Simulation summary

Co5 Ir1 Ti2 V4 (#44) by PBEsol -> ΔE_f -0.2 eV/atom
Mg2RhAl3 (P63/mmc) by OFR2 -> density of states within about 0.4 eV of the Fermi energy 0.384 states/eV per atom
Ag1 Ti2 Zr3 (#123) by PBEsol -> second-order elastic constant C33 142.8 GPa, second-order elastic constant C44 62.36 GPa, isotropic Poisson ratio (VRH) 0.325, v_L (polycrystal) 4.918 km s⁻¹, polycrystalline shear wave velocity 2.503 km s⁻¹, Debye temperature Θ_D from the average sound velocity 310.6 K
Ba1 Cu2 Ge1 S4 (#152), oxygen-on-sulfur substitution (site 1 of 2), substitution level 1/36 by r2SCAN -> a 6.197 Å, c 15.50 Å, volume change per atom -0.701 %
Cu1 Mg3 Rh1 Y3 Zn1 (#143), neutral vacant yttrium site, 27-atom supercell by HSE06 -> density of states within about 0.4 eV of the Fermi energy 0.618 states/eV per atom
In4 Mg1 Mn1 Se8 (#160) by PBEsol -> average volume per atom 25 Å3/atom
In2 N3 Sc1(010) slab (#71), 7.0 Å thick film by HSEsol -> theoretical band gap 1.5 eV
Bi1 Cu1 Yb1 (#186) by MACE-MPA-0 (machine-learned potential) -> average volume per atom 24 Å3/atom
RbTlI2 (R3m), (11-20) surface, 12.3 Å film by TASK -> EA 0.7 eV
Al7 As6 Ga1 Sb2 (#25) by HSE06 -> energy of mixing ΔE_mix (reference states: GaAl7As8 and GaAl7Sb8, both in space group Pmm2) 38.08 meV per atom
Cu2 In2 Sb1(100) slab (#12), 12.8 Å thick film by LDA -> E_vac − E_F 4.3 eV
Cu3 In2(0001) slab (#164), 5.4 Å thick film by r2SCAN -> E_vac − E_F 4.3 eV